Compound; Symmetry; Theory; Result
Ag2CdSiS4; Pmn21; r2SCAN meta-GGA; "electric field gradient Vzz at Ag 4.90 ×10²¹ V/m²; Ag quadrupolar asymmetry parameter ηQ 0.61; electric field gradient Vzz at Cd 2.82 ×10²¹ V/m²; Cd quadrupolar asymmetry parameter ηQ 0.38; electric field gradient Vzz at Si 0.23 ×10²¹ V/m²; Si quadrupolar asymmetry parameter ηQ 0.50"
Zr-Rh-Zn compound Zr2RhZn; Amm2; r2SCAN meta-GGA; "average volume of zirconium atoms by Bader partitioning 15.3 Å³; average volume of rhodium atoms by Bader partitioning 23.8 Å³; average volume of zinc atoms by Bader partitioning 19.6 Å³"
La-Ni-Ag-Sn compound La2Ni3AgSn4; P-4m2; r2SCAN meta-GGA; "imaginary part of the dielectric constant due to interband transitions at 3 eV 10; imaginary part of the dielectric constant due to interband transitions at 5 eV 7.7"
potassium sodium telluride KNaTe; Pnma; r2SCAN+rVV10; "first-order pressure coefficient of the electronic gap 166 meV/GPa; theoretical volumetric deformation potential of the energy gap -3.31 eV; theoretical dE_g^dir/d ln V -3.31 eV; bulk modulus of elasticity 19.9 GPa"
nickel ruthenium germanide Ni3RuGe2; Pmc21; r2SCAN meta-GGA; "nearest-neighbour Ni–Ge distance 2.28 Å; nearest-neighbour Ru–Ge distance 2.47 Å"
V3NiIr2Ga2Al; Amm2; r2SCAN meta-GGA; heat of formation -0.51 eV per atom
scandium indium vanadium chloride ScInVCl6; P-31c; r2SCAN+U+rVV10; V/N 27.5 Å³ per atom
samarium platinum phosphide SmPtP; P-6m2; r2SCAN meta-GGA; "reflectivity for light of wavelength 450 nm 34 %; reflectivity for light of wavelength 550 nm 42 %; reflectivity for light of wavelength 633 nm 45 %; reflectivity for light of wavelength 650 nm 46 %"